formula, symmetry, system, method, remark, result
the gas-phase reaction [Zn(NiPr2)2]2 → 2 Zn(NiPr2)2, -, -, a collision-limit estimate on r²SCAN-D4//PBE0-D3(BJ), not checked against measurements; at the collision or kT/h limit, log10 of the upper limit to the high-pressure-limit rate constant (s⁻¹) at 200 °C 13.0
amorphous 2:1:1 indium-gallium-zinc oxide, -, "In atom (bonded to 5 O at 2.05 to 2.17 Å), quenched structure 1, no defects", LAK on r²SCAN geometries, "such values missed their lab check, which had only other elements; a learned potential made the glass", nuclear quadrupole interaction constant C_Q(¹¹⁵In) 250 MHz
gaseous CF3CF2CFCF2CF3, -, -, ωB97M-V//ωB97X-D3(BJ), not checked against measurements, adiabatic electron affinity 2.77 eV
one Ir adatom on free-standing monolayer 1H-MoS2 with a 21.8° pentagon/heptagon tilt grain boundary (S-S bonded), -, "adsorbed state, relaxed", r²SCAN+rVV10, this method missed its lab check, vertical distance from the sheet midplane 1.24 angstrom
bare Ru(0001), -, "band of the in-plane vibration of H bonded to three Ru (the higher in wavenumber of 2 such; one mode per cell) at the reacting site after the step EtSH → SEt* + H* (EtSH dissociates at a bond to H), 1.0 nm² cell", GGA-PBEsol, not checked against measurements; the product may have lower forms, per-cell infrared absorption intensity for light polarized normal to the surface 0.4 km/mol
gas-phase reaction Si(OMe)3(hfac) → Si(OMe)3 + hfac, -, hfac: hexafluoroacetylacetonato, a collision-limit estimate on ωB97M-V//PBE0-D3(BJ), not checked against measurements, log10 of the upper limit to the high-pressure-limit rate constant (s⁻¹) at 200 °C -31.0; log10 of the upper limit to the high-pressure-limit rate constant (s⁻¹) at 300 °C -21.9; log10 of the upper limit to the high-pressure-limit rate constant (s⁻¹) at 400 °C -15.5
cubic NiSi2, Fm-3m, Ti_Ni, GGA-PBEsol, not checked against measurements, "principal value of the isotropic elastic dipole tensor, P (positive = expansive) 10.7 eV"
ZnO, -, "C_Zn, charge state +2, off-center C, free-carrier scattering neglected, defect concentration 1×10²⁰ cm⁻³, directionally averaged", HSE06 (partly with r²SCAN force constants) + T-matrix and Boltzmann transport, "the same calculation in r2SCAN missed its lab check on dopants that give free carriers; rough, as an atom is too loosely held to be harmonic", phonon thermal conductivity at 300 K with the defect's mass mismatch but unchanged force constants 48.4 W/mK
the gas-phase ion-pair formation e⁻ + MoO2Cl(NEtMe) → MoO2(NEtMe)⁺ + Cl⁻ + e⁻, -, -, B2GP-PLYP-D3(BJ)//ωB97X-D3(BJ), not checked against measurements, thermochemical threshold at 0 K 8.58 eV
a-InGaO (In:Ga = 1:5), -, "Ga atom (bonded to 4 O and 1 H; to 4 O without the defect; 1.99 Å from the defect) at an O vacancy holding two H (charge 0; as two H on metals; the missing O was bonded to 3 Ga; nearest metals Ga at 2.0 Å, Ga at 2.0 Å, Ga at 2.5 Å, Ga at 3.2 Å and Ga at 3.6 Å)", r²SCAN, such values missed their lab check; a learned potential made the glass, C_Q(⁷¹Ga) 15.2 MHz; asymmetry parameter η of the electric field gradient tensor 0.85
amorphous 4:2:3 indium-gallium-zinc oxide, -, "Ga atom (bonded to 5 O at 1.86 to 2.07 Å), quenched structure 2, no defects", LAK on r²SCAN geometries, such values missed their lab check; a learned potential made the glass, C_Q(⁷¹Ga) -10.9 MHz
hydroxylated m-ZrO2(-111) with 4.5 bridging OH/nm², -, "reaction C6H11O* + H2 → C6H12O + H* at a full inhibitor layer of 3-hexyne (bound by hexyne + H* → C6H11*; 3.0 per nm²), slab cell with a surface area of 1.33 nm²", r²SCAN+rVV10, -, Bader charge of the reacting O atom at the transition state -1.21 e; Bader charge of the reacting C atom at the transition state -0.13 e
the gas-phase ion-pair formation e⁻ + CrOCl2 → CrCl2⁺ + O⁻ + e⁻, -, -, B2GP-PLYP-D3(BJ)//ωB97X-D3(BJ), not checked against measurements; spin-contaminated, thermochemical threshold at 0 K 13.07 eV
"initially bare Rh(100), after adsorbing 3.5 O per nm²", -, "removal of one surface atom as Rh(g), 1.15 nm² cell", r²SCAN+rVV10, not checked against measurements; an upper bound; its electronic state is in doubt, "minimum removal energy over the sites sampled, any ligands coming from the surface 6.26 eV"
GaN, -, "N_Ga, charge +2, atom: Ga with 3 N at 1.88 to 1.91 Å, 3.7 Å from the defect", r²SCAN, -, ground-state q_Bader(Ga) 1.54 e; change in Ga Bader charge relative to the perfect crystal -0.07 e
the reaction SiH3CH3* → CH3* + SiH3* on Si-terminated tetragonal MoSi2(112), -, -, RPBE//rev-vdW-DF2, the surface itself rearranges, "E_a,app (from the gas-phase reactant) 1.62 eV"